Computed values

We ran LDA on the (001) surface of MgZnO2 in I41/amd (4.3 Å film) (remark: doubtful: it includes the strain energy of another functional's geometry) and found that its surface energy γ is 1.24 J m⁻².
We ran GGA-PBE on the (110) face of Heusler TiRu2Al in Fm-3m (12.8 Å film) (remark: doubtful: it includes the strain energy of another functional's geometry) and found that its surface energy γ is 2.37 J m⁻².
We ran MACE-MPA-0 (machine-learned potential) on the (100) surface of PdSn in Pnma (9.3 Å film) and found that its surface energy γ is 1.07 J m⁻².
When the (11-20) surface of Ga5PAs4 in R3m (4.0 Å film) is calculated with LAK (remark: doubtful: it includes the strain energy of another functional's geometry), the surface energy γ is 0.55 J m⁻².